gold (Au) in Fm-3m, #225, free-standing (110) nanofilm (thickness 3.06 nm), conduction along [1-10] at 300 K, 21 atomic planes thick / PBEsol + non-self-consistent spin-orbit coupling on rescaled r²SCAN geometries (remark: not checked against measurements) / Sharvin conductance per width GSh/W at a Fermi-level offset of -0.2 eV 34.6 G₀/nm / Sharvin conductance per width GSh/W at a Fermi-level offset of -0.1 eV 34.8 G₀/nm / Sharvin conductance per width GSh/W at a Fermi-level offset of +0.1 eV 36.2 G₀/nm / Sharvin conductance per width GSh/W at a Fermi-level offset of +0.2 eV 36.2 G₀/nm
rhodium (Rh) in Fm-3m, #225, free-standing (110) nanofilm (thickness 1.21 nm), slab of 9 atomic layers, ordered Cl adlayer (9.8 atoms/nm²) on the top surface, 300 K, transport along [1-10] / DFT (r2SCAN) (remark: not checked against measurements; magnetic here, unlike the bulk, perhaps spuriously; functionals differ widely on its moments; the adsorbed atoms are so close that they probably repel and overlap) / Sharvin conductance per unit width 23.5 G₀/nm / ballistic conductance per unit area 1.51 ×10¹⁵ S/m² / ratio of ballistic conductance per cross-sectional area to that of the bulk 0.651 / (σ/τ)/(σ/τ)_bulk at equal constant τ 0.510 / percentage of ballistic conductance carried by majority-spin electrons 53 % / ballistic conductance ratio G/G_clean (same crystallographic direction) 0.904
ruthenium aluminide (RuAl) in Pm-3m, #221, free-standing (110) nanofilm (thickness 2.95 nm), slab of 14 atomic layers, ordered H adlayer (7.9 atoms/nm²) on the top surface, 300 K, transport along [001] / PBEsol on rescaled r²SCAN geometries (remark: not checked against measurements; a slightly lower magnetic state may exist) / Sharvin conductance per unit width 43.9 G₀/nm / ballistic conductance per unit area 1.15 ×10¹⁵ S/m² / ratio of ballistic conductance per cross-sectional area to that of the bulk 0.901 / (σ/τ)/(σ/τ)_bulk at equal constant τ 0.761
Ni2Si in Pnma, free-standing 0.49 nm thick (100) film, 12 atomic layers, both faces Ni-terminated and cut 0.63 Å above the next Ni layer, 300 K, current along [010] / PBEsol on rescaled r²SCAN geometries (remark: not checked against measurements) / Sharvin conductance per unit width 5.26 G₀/nm / ballistic conductance per unit area 0.827 ×10¹⁵ S/m² / ratio of ballistic conductance per cross-sectional area to that of the bulk 1.25 / (σ/τ)/(σ/τ)_bulk at equal constant τ 0.893